Calculated properties

At the SCAN level, Y₂LuScTa₄O₁₆ (space group C2) (remark: doubtful: it includes the strain energy of another functional's geometry) shows an energy relative to the composition-weighted average of YScTa₂O₈ and YLuTa₂O₈ in their C2 forms of 0.695 meV per atom.